Computed values

ScTi2N3 [#164] by RPA@r2SCAN -> energy of formation -1.87 eV/atom